{"formula": "Ca2SrBaSe4", "sg": "P2/m, monoclinic", "xc": "r2SCAN+rVV10", "rms displacement along one axis at 0 K (Ba) [Å]": 0.038, "rms displacement along one axis at 0 K (Sr) [Å]": 0.044, "rms displacement along one axis at 0 K (Ca) [Å]": 0.053, "rms displacement along one axis at 0 K (Se) [Å]": 0.044}
{"formula": "CrLaSeO6", "sg": "P-31c, trigonal", "xc": "r2SCAN+U", "rms displacement along one axis at 0 K (La) [Å]": 0.035, "rms displacement along one axis at 0 K (Cr) [Å]": 0.037, "rms displacement along one axis at 0 K (Se) [Å]": 0.032, "rms displacement along one axis at 0 K (O) [Å]": 0.055}
{"formula": "beta-BeO", "xc": "r²SCAN", "rms displacement along one axis at 0 K (Be) [Å]": 0.056, "rms displacement along one axis at 0 K (O) [Å]": 0.047}
{"formula": "Ho2SrS4", "sg": "Pnma, orthorhombic", "xc": "r²SCAN", "rms displacement along one axis at 0 K (Sr) [Å]": 0.044, "rms displacement along one axis at 0 K (Ho) [Å]": 0.034, "rms displacement along one axis at 0 K (S) [Å]": 0.051}
{"formula": "MnBi3Ag3Se8", "sg": "R-3m, rhombohedral", "xc": "r2SCAN+rVV10", "rms displacement along one axis at 0 K (Ag) [Å]": 0.048, "rms displacement along one axis at 0 K (Bi) [Å]": 0.037, "rms displacement along one axis at 0 K (Mn) [Å]": 0.047, "rms displacement along one axis at 0 K (Se) [Å]": 0.048}
{"formula": "γ-P3N5", "sg": "Imm2", "xc": "r²SCAN", "rms displacement along one axis at 0 K (P) [Å]": 0.036, "rms displacement along one axis at 0 K (N) [Å]": 0.048}
{"formula": "ZnCu2Ni", "sg": "P4/mmm, tetragonal", "xc": "r²SCAN", "rms displacement along one axis at 0 K (Ni) [Å]": 0.042, "rms displacement along one axis at 0 K (Cu) [Å]": 0.041, "rms displacement along one axis at 0 K (Zn) [Å]": 0.041}
{"formula": "Ru3Ba2O10", "sg": "C2/m, monoclinic", "xc": "r²SCAN", "rms displacement along one axis at 0 K (Ba) [Å]": 0.038, "rms displacement along one axis at 0 K (Ru) [Å]": 0.031, "rms displacement along one axis at 0 K (O) [Å]": 0.059}